First-principles data

## orthorhombic FeNi5 (Cmmm, No. 65), +4.5% [001] uniaxial strain
PBEsol results
d_max from Fe to its first coordination shell: 2.502 Å
mean ε_trans: -1.458 %

## monoclinic CoFeGe4Y2 (C2, No. 5), biaxial ε_∥ = +1.5%, (001) plane
r2SCAN results
d_max from Fe to its first coordination shell: 2.381 Å
ε_zz (z normal to the (001) plane): -1.731 %

## orthorhombic iron(II,III) oxide (Fe3O4) (Cmcm, No. 63)
r2SCAN results
remark: not the ground state
d_max from Fe to its first coordination shell: 2.151 Å

## monoclinic CoFe6Ni5 (P2/m, No. 10), 9 GPa
PBEsol results
d_max from Fe to its first coordination shell: 2.457 Å
change in cell volume: -4.020 %

## orthorhombic BCo2Fe (Pnma, No. 62)
r2SCAN results
d_max from Fe to its first coordination shell: 2.144 Å

## orthorhombic CFeY2 (Immm, No. 71), biaxial ε_∥ = +0.5%, (001) plane
PBEsol results
d_max from Fe to its first coordination shell: 1.825 Å
ε_zz (z normal to the (001) plane): -0.554 %

## monoclinic ferrocene (C10H10Fe), 4 GPa
r²SCAN+D3(BJ) results
d_max from Fe to its first coordination shell: 2.028 Å
change in cell volume: -16.38 %

## triclinic F6FeGe2 (P-1, No. 2), biaxial ε_∥ = -1%, (001) plane
r²SCAN+rVV10 results
d_max from Fe to its first coordination shell: 2.083 Å

## monoclinic FeIS2 (C2/m, No. 12), biaxial ε_∥ = +1.5%, (001) plane
PBEsol results
d_max from Fe to its first coordination shell: 2.276 Å
ε_zz (z normal to the (001) plane): -0.872 %

## monoclinic FePt5 (C2/m, No. 12), biaxial ε_∥ = +2%, (100) plane
PBEsol results
d_max from Fe to its first coordination shell: 2.794 Å
ε_zz (z normal to the (100) plane): -2.595 %

## Fe5Co6Ga (Cmmm)
PBEsol results
d_max from Fe to its first coordination shell: 2.446 Å

## monoclinic Cu2FePd8 (C2/m, No. 12), biaxial ε_∥ = +1%, (001) plane
PBEsol results
d_max from Fe to its first coordination shell: 2.738 Å
ε_zz (z normal to the (001) plane): -0.969 %

## FeCo4Ni8 (C2/m), at 2 GPa
PBEsol results
d_max from Fe to its first coordination shell: 2.454 Å
change in cell volume: -0.837 %

## orthorhombic Al2CoFe2Ga2 (Fmmm, No. 69), biaxial ε_∥ = -4.5%, (001) plane
r2SCAN results
d_max from Fe to its first coordination shell: 2.451 Å
ε_zz (z normal to the (001) plane): 2.589 %

## orthorhombic CoFe3Ni7Pt (Pmmm, No. 47), biaxial ε_∥ = +1%, (001) plane
PBEsol results
d_max from Fe to its first coordination shell: 2.565 Å
ε_zz (z normal to the (001) plane): -1.182 %

## monoclinic FeIr4 (C2/m, No. 12), biaxial ε_∥ = -3%, (001) plane
PBEsol results
d_max from Fe to its first coordination shell: 2.713 Å
ε_zz (z normal to the (001) plane): 2.313 %

## monoclinic B4Co3Fe (Pm, No. 6), -0.75% [010] uniaxial strain
PBEsol results
d_max from Fe to its first coordination shell: 2.114 Å
mean ε_trans: 0.269 %

## orthorhombic Fe2InY2 (Cmmm, No. 65), biaxial ε_∥ = -0.8%, (010) plane
r2SCAN results
d_max from Fe to its first coordination shell: 2.090 Å
ε_zz (z normal to the (010) plane): 0.823 %

## orthorhombic Fe11Si (Cmmm, No. 65), 3 GPa
r2SCAN results
d_max from Fe to its first coordination shell: 2.473 Å
change in cell volume: -1.574 %

## orthorhombic Fe3Mn2NiPt2 (Pmm2, No. 25), 9 GPa
r2SCAN results
remark: not the ground state
d_max from Fe to its first coordination shell: 2.781 Å
change in cell volume: -5.145 %

## orthorhombic Co2FeTi2 (Immm, No. 71), +1% [001] uniaxial strain
PBEsol results
d_max from Fe to its first coordination shell: 2.287 Å
mean ε_trans: -0.286 %

## orthorhombic CoFeNiPt (Pmmm, No. 47), biaxial ε_∥ = +0.5%, (001) plane
PBEsol results
d_max from Fe to its first coordination shell: 2.578 Å
ε_zz (z normal to the (001) plane): -0.514 %

## orthorhombic Al3Fe5 (Cmmm, No. 65)
PBEsol results
d_max from Fe to its first coordination shell: 2.929 Å

## monoclinic Co3FeTi12 (C2/m, No. 12), biaxial ε_∥ = -3%, (001) plane
r2SCAN results
d_max from Fe to its first coordination shell: 2.756 Å
ε_zz (z normal to the (001) plane): 2.933 %

## orthorhombic iron tetraboride (FeB4) (Pnnm, No. 58), +1% [010] uniaxial strain
r2SCAN results
d_max from Fe to its first coordination shell: 2.231 Å
mean ε_trans: -0.259 %

## orthorhombic Cr3Fe (Cmcm, No. 63)
r2SCAN results
remark: doubtful
d_max from Fe to its first coordination shell: 2.907 Å

## orthorhombic Co6Fe5In (Immm, No. 71), biaxial ε_∥ = +0.8%, (001) plane
PBEsol results
d_max from Fe to its first coordination shell: 2.899 Å
ε_zz (z normal to the (001) plane): -0.601 %

## orthorhombic CaEuFe4Si4 (Cmmm, No. 65), biaxial ε_∥ = -2%, (010) plane
PBEsol results
d_max from Fe to its first coordination shell: 2.259 Å
ε_zz (z normal to the (010) plane): 2.660 %

## orthorhombic Fe3MnNiPd3 (Pmm2, No. 25), 2 GPa
r2SCAN results
d_max from Fe to its first coordination shell: 2.854 Å
change in cell volume: -1.115 %

## orthorhombic B2CoFe2 (Immm, No. 71), 15 GPa
PBEsol results
d_max from Fe to its first coordination shell: 2.682 Å
change in cell volume: -4.818 %

## monoclinic triiron tetraselenide (Fe3Se4) (C2/m, No. 12), -2% [100] uniaxial strain
PBEsol results
d_max from Fe to its first coordination shell: 3.022 Å
mean ε_trans: 0.269 %

## Ti4Ru2Fe4Ir2Zn3Ga (Fmm2)
r2SCAN results
remark: doubtful
d_max from Fe to its first coordination shell: 2.653 Å